Computed values

compound & space group & method & result \\
\hline
Ta2Nb3W2 & C2/m & r²SCAN & bulk modulus 216 GPa \\
La$_{2}$In & P$\bar{6}$m2 & r²SCAN & bulk modulus 41 GPa \\
NaAsF$_{4}$ & P2$_{1}$/c & r²SCAN+rVV10 & formation energy -2.54 eV per atom \\
LaAcCuS$_{4}$ & P2$_{1}$/m & HSE & calculated band gap with spin-orbit coupling 0.00 eV \\
C$_{12}$H$_{20}$ClN$_{5}$ & P$\bar{1}$ & r²SCAN+rVV10 & electrons per atom (filled shells, Cl 3p) 5.1; band centre from the valence band top (filled shells, Cl 3p) -3.20 eV \\
Ag3MnBr7 & Cm & r²SCAN+U+rVV10 & plasma frequency 1.02 eV; rms Fermi velocity 1.48 ×10⁵ m/s; resistivity times mean free path 75.5 ×10⁻¹⁶ Ω m²; lowest plasma frequency 0.91 eV; highest plasma frequency 1.16 eV; resistivity times mean free path along best axis 59.9 ×10⁻¹⁶ Ω m² \\
Fr2CaAt4 & I4/mmm & r²SCAN shifted to the HSE06 gap+SOC & refractive index at long wavelengths 1.95; electronic permittivity 3.81; refractive index at 589 nm 2.05; birefringence at long wavelengths 0.006; birefringence at 589 nm 0.005; Abbe number 11 \\
Cr3GaC2 & P63/mmc & r²SCAN & field gradient Vzz (Ga) -14.6 ×10²¹ V/m²; field gradient's asymmetry (Ga) 0.00; quadrupole coupling size (Ga) 60.5 MHz; highest NQR line (Ga) 30.3 MHz; field gradient Vzz (C) 0.43 ×10²¹ V/m²; field gradient's asymmetry (C) 0.00 \\